First-principles data

FeRh4AuGa2 [P4/mmm], -1.5% isotropic strain within the (001) plane by PBEsol+DMFT => maximum PM-phase persistent d-shell moment 2.834 μB, largest unscreened (instantaneous) d-shell local moment 3.007 μB
W2V2CN3 [Cmmm] by PBEsol+DMFT => maximum PM-phase persistent d-shell moment 0.549 μB, largest unscreened (instantaneous) d-shell local moment 1.852 μB, mass enhancement m*/m 1.472
CuCoF4 [Immm] by PBEsol+DMFT => maximum PM-phase persistent d-shell moment 2.908 μB, largest unscreened (instantaneous) d-shell local moment 2.924 μB
HfVSnS6 [Cm] by PBEsol+DMFT => maximum PM-phase persistent d-shell moment 0.866 μB, largest unscreened (instantaneous) d-shell local moment 1.881 μB, mass enhancement m*/m 1.657
V2CSb [P63/mmc] by PBEsol+DMFT => maximum PM-phase persistent d-shell moment 0.262 μB, largest unscreened (instantaneous) d-shell local moment 1.826 μB, mass enhancement m*/m 1.283
GeTiSe3 [R-3], under an applied pressure of 4.5 GPa by PBEsol+DMFT => maximum PM-phase persistent d-shell moment 0.355 μB, largest unscreened (instantaneous) d-shell local moment 1.555 μB, mass enhancement m*/m 1.379
Pd4PtSe [C2/m] by PBEsol+DMFT => maximum PM-phase persistent d-shell moment 0.049 μB, largest unscreened (instantaneous) d-shell local moment 0.725 μB, mass enhancement m*/m 1.064
Mg7MnO8 [P4/mmm], -0.5% [110] uniaxial strain by PBEsol+DMFT => maximum PM-phase persistent d-shell moment 4.815 μB, largest unscreened (instantaneous) d-shell local moment 4.833 μB
Cu2Sb-type MnAlGe [P4/nmm] by PBEsol+DMFT => maximum PM-phase persistent d-shell moment 1.803 μB, largest unscreened (instantaneous) d-shell local moment 2.487 μB
PtNi2 [P-3m1], constrained to the CoNi2 lattice by PBEsol+DMFT => maximum PM-phase persistent d-shell moment 0.263 μB, largest unscreened (instantaneous) d-shell local moment 1.017 μB, mass enhancement m*/m 1.785
orthorhombic SrCuO2, +2% strain along [010], no Poisson relaxation by PBEsol+DMFT => maximum PM-phase persistent d-shell moment 0.932 μB, largest unscreened (instantaneous) d-shell local moment 0.974 μB
Co2Cu3In5 [P3m1], under an applied pressure of 8 GPa by PBEsol+DMFT => maximum PM-phase persistent d-shell moment 0.646 μB, largest unscreened (instantaneous) d-shell local moment 1.533 μB, mass enhancement m*/m 2.021
W2MoSe4Te2 [P3m1], -0.75% isotropic strain within the (0001) plane by PBEsol+DMFT => maximum PM-phase persistent d-shell moment 0.000 μB, largest unscreened (instantaneous) d-shell local moment 1.754 μB
CrB-type NbB [Cmcm], +2% biaxial strain in the (010) plane by PBEsol+DMFT => maximum PM-phase persistent d-shell moment 0.000 μB, largest unscreened (instantaneous) d-shell local moment 1.684 μB, mass enhancement m*/m 1.073
PdSe5 [C2/m] by PBEsol+DMFT => maximum PM-phase persistent d-shell moment 0.000 μB, largest unscreened (instantaneous) d-shell local moment 0.847 μB
Ta5VRhSb [Pmm2] by PBEsol+DMFT => maximum PM-phase persistent d-shell moment 0.702 μB, largest unscreened (instantaneous) d-shell local moment 1.992 μB, mass enhancement m*/m 1.230
BaCo2F6 [P-31m] by PBEsol+DMFT => maximum PM-phase persistent d-shell moment 2.929 μB, largest unscreened (instantaneous) d-shell local moment 2.941 μB
Fe3Se4 [Fd-3m] by PBEsol+DMFT (remark: not the ground state) => maximum PM-phase persistent d-shell moment 2.690 μB, largest unscreened (instantaneous) d-shell local moment 2.919 μB
La2MnCuSi4 [Amm2] by PBEsol+DMFT => maximum PM-phase persistent d-shell moment 2.098 μB, largest unscreened (instantaneous) d-shell local moment 2.633 μB
LaFeO3 [P4/mbm] by PBEsol+DMFT => maximum PM-phase persistent d-shell moment 4.611 μB, largest unscreened (instantaneous) d-shell local moment 4.647 μB
La2Nb2O7 [C2/m] by PBEsol+DMFT => maximum PM-phase persistent d-shell moment 0.607 μB, largest unscreened (instantaneous) d-shell local moment 1.510 μB
Hf6VSb2 [P-62m], under an applied pressure of 6 GPa by PBEsol+DMFT => maximum PM-phase persistent d-shell moment 0.246 μB, largest unscreened (instantaneous) d-shell local moment 1.870 μB, mass enhancement m*/m 1.063
BaFeRhO6 [P312] by PBEsol+DMFT => maximum PM-phase persistent d-shell moment 2.358 μB, largest unscreened (instantaneous) d-shell local moment 2.780 μB
Hf2Rh6C [Fm-3m] by PBEsol+DMFT => maximum PM-phase persistent d-shell moment 0.093 μB, largest unscreened (instantaneous) d-shell local moment 1.256 μB, mass enhancement m*/m 1.147
BaAg2MnSe4 [I222], on the lattice of BaAg2MnS4 by PBEsol+DMFT => maximum PM-phase persistent d-shell moment 3.835 μB, largest unscreened (instantaneous) d-shell local moment 3.994 μB
BiRuO3 [Pm-3m] by PBEsol+DMFT => maximum PM-phase persistent d-shell moment 0.551 μB, largest unscreened (instantaneous) d-shell local moment 1.391 μB, mass enhancement m*/m 1.756
CoPt4Ni2Cu [P4mm] by PBEsol+DMFT => maximum PM-phase persistent d-shell moment 1.272 μB, largest unscreened (instantaneous) d-shell local moment 1.772 μB, mass enhancement m*/m 1.973
MnCo7 [Fm-3m], under an applied pressure of 3 GPa by PBEsol+DMFT => maximum PM-phase persistent d-shell moment 2.060 μB, largest unscreened (instantaneous) d-shell local moment 2.744 μB
MnCoZn4 [Immm], constrained to the MnRuZn4 lattice by PBEsol+DMFT => maximum PM-phase persistent d-shell moment 3.245 μB, largest unscreened (instantaneous) d-shell local moment 3.411 μB
Ti2CrIr2CuGa2 [P-4m2], P-4m2 configuration, 100% heteroatomic pairs by PBEsol+DMFT => maximum PM-phase persistent d-shell moment 1.909 μB, largest unscreened (instantaneous) d-shell local moment 2.653 μB, mass enhancement m*/m 2.848
Ti4Ru2CoCu [Amm2] by PBEsol+DMFT => maximum PM-phase persistent d-shell moment 0.327 μB, largest unscreened (instantaneous) d-shell local moment 1.604 μB, mass enhancement m*/m 1.278
Mn2TaS4 [C2/m] by PBEsol+DMFT => maximum PM-phase persistent d-shell moment 3.016 μB, largest unscreened (instantaneous) d-shell local moment 3.320 μB